MACE-MPA-0 (machine-learned potential) run on CaTiS3 in No. 140 finished: formation energy = -1.47 eV per atom
r2SCAN+SOC run on Au2Cu in No. 139 (remark: doubtful: it includes the strain energy of another functional's geometry) finished: formation energy = -0.06 eV per atom
DFT (PBEsol) run on V6W5Mo in No. 71 finished: formation energy = -0.09 eV per atom
SevenNet-0 (machine-learned potential) run on Hf2ZrCoNi2Al3 in No. 38 finished: formation energy = -0.63 eV per atom
MACE-MPA-0 (machine-learned potential) run on PtNiSi in No. 129 finished: formation energy = -0.62 eV per atom
PET-OMat-S (machine-learned potential) run on V6IrAu in No. 200 finished: formation energy = -0.28 eV per atom
DFT (PBEsol) run on ZrInTe in No. 139 finished: formation energy = -0.63 eV per atom
r2SCAN meta-GGA run on Fe3Pt in No. 194 finished: formation energy = -0.14 eV per atom
DFT (PBEsol) run on BaSr8Ca4 in I4/m finished: formation energy = 0.02 eV per atom
SevenNet-0 (machine-learned potential) run on Pd6AlSn2 in No. 189 (remark: doubtful: it relaxed to a cell whose proportions differ from the given one's by over 8%) finished: formation energy = -0.63 eV per atom
HSE06 hybrid DFT run on LaAsP in No. 14 finished: formation energy = -1.22 eV per atom
SevenNet-l3i5 (machine-learned potential) run on Sc4AlInSi4 in No. 83 finished: formation energy = -0.65 eV per atom
DFT (PBEsol) run on Ca2Ni2Zn in No. 71 finished: formation energy = -0.22 eV per atom
DFT-LDA run on Sc2CoAl3 in No. 194 (remark: doubtful: it includes the strain energy of another functional's geometry) finished: formation energy = -0.57 eV per atom
DFT (PBEsol) run on LaCoSb2 in No. 129 finished: formation energy = -0.69 eV per atom
r2SCAN meta-GGA run on Cd2Hg2ZnSe5 in I-4m2 finished: formation energy = -0.56 eV per atom
r2SCAN+rVV10 run on ZnWS4 in No. 15 finished: formation energy = -0.53 eV per atom
PET-MAD-S 1.6 (machine-learned potential) run on ordered Hg0.5Zn0.5S in No. 31 finished: formation energy = -0.61 eV per atom
HSE06 hybrid DFT run on V8Pt in No. 139 (remark: doubtful: it includes the strain energy of another functional's geometry) finished: formation energy = -0.26 eV per atom
optPBE-vdW run on HfZrTaTiO8 in No. 3 (remark: doubtful: it includes the strain energy of another functional's geometry) finished: formation energy = -3.38 eV per atom
HSE06 hybrid DFT run on LiSr4Nb3O12 in Im-3m finished: formation energy = -2.96 eV per atom
PET-OMat-S (machine-learned potential) run on BaSr5Pd4Cd4 in No. 5 finished: formation energy = -0.46 eV per atom
HSE06 hybrid DFT run on Zr5Se4 in I4/m (remark: doubtful: it includes the strain energy of another functional's geometry) finished: formation energy = -1.28 eV per atom
SOGGA run on Mg3SbAs5 in No. 9 (remark: doubtful: it includes the strain energy of another functional's geometry) finished: formation energy = -0.21 eV per atom
DFT (PBEsol) run on Co6NiCu3 in P3m1 finished: formation energy = 0.07 eV per atom
PET-OMat-S (machine-learned potential) run on Ag5Cu3 in No. 160 finished: formation energy = 0.09 eV per atom
rev-vdW-DF2 run on ZrVS2Se2 in No. 10, two-dimensional crystal, 1 layer finished: formation energy = -1.04 eV per atom
DFT-LDA run on BaSe3 in No. 63 (remark: doubtful: it includes the strain energy of another functional's geometry) finished: formation energy = -0.96 eV per atom
DFT (PBEsol) run on Rh4Cu5 in I4/mmm finished: formation energy = 0.08 eV per atom
DFT (PBEsol) run on Pd4Au3In2 in C2/m finished: formation energy = -0.37 eV per atom
SevenNet-l3i5 (machine-learned potential) run on MgZnIn4Si2N8 in No. 38 finished: formation energy = -0.43 eV per atom
DFT (PBEsol) run on SrScCuTe3 in No. 63 finished: formation energy = -1.12 eV per atom